Computed values

monoclinic Ta$_6$Nb$_2$CN$_3$ in P2/m, neutral Ta vacancy (site 1 of 3), 24-atom supercell, referenced to the pure elements | HSE06 (remark: doubtful: it includes the strain energy of another functional's geometry) | defect formation energy: 4.53 eV
cubic perovskite RbMgCl$_3$, neutral Cl vacancy, 40-atom supercell, referenced to the pure elements | r2SCAN | defect formation energy: 4.82 eV
rhombohedral Ca$_3$Ni$_8$In in R3m, neutral Ni vacancy (site 3 of 4), 36-atom supercell, referenced to the pure elements | r2SCAN | defect formation energy: 1.31 eV
rhombohedral CoPt$_2$Al$_4$ in R-3m, neutral Al interstitial, 28-atom supercell, referenced to the pure elements | HSE06 (remark: doubtful: it includes the strain energy of another functional's geometry) | defect formation energy: -0.32 eV
orthorhombic Cd$_5$ZnSTe$_5$ in Pmm2, neutral S interstitial, 24-atom supercell, referenced to the pure elements | PBEsol | defect formation energy: 0.84 eV
monoclinic InGa$_5$AsSb$_5$ in P2, neutral antisite As on the Sb sublattice (site 2 of 3), 24-atom supercell, referenced to the pure elements | LDA (remark: doubtful: it includes the strain energy of another functional's geometry) | defect formation energy: 0.00 eV
trigonal HfI$_3$ in P-31m, neutral Hf vacancy, I-rich environment, 24 atoms per supercell | vdW-DF3-opt1 (remark: doubtful: it includes the strain energy of another functional's geometry) | defect formation energy: -4.41 eV
cubic MgScPdNi in F-43m, neutral Pd vacancy, 32-atom supercell, referenced to the pure elements | OFR2 (remark: doubtful: it includes the strain energy of another functional's geometry) | defect formation energy: 1.75 eV
monoclinic IrSn$_4$ in C2/m, neutral Ir vacancy, Ir-rich environment, 30 atoms per supercell | r2SCAN | defect formation energy: 1.90 eV
Mo2Ru2CN in Pm, neutral Mo vacancy (next to 2 C and 1 N), 36-atom cell, from the pure elements | HSE06 (remark: doubtful: it includes the strain energy of another functional's geometry) | defect formation energy: 2.86 eV
G-phase Ti$_6$Ni$_7$Al$_{16}$, neutral antisite Ni on the Ti sublattice, 29-atom supercell, referenced to the pure elements | LDA (remark: doubtful: it includes the strain energy of another functional's geometry) | defect formation energy: 0.65 eV
monoclinic CdHg$_5$Se$_2$Te$_4$ in Cm, neutral antisite Hg on the Se sublattice (next to 4 Hg), 36-atom supercell, referenced to the pure elements | PET-MAD-S 1.6 (machine-learned potential) | defect formation energy: 1.54 eV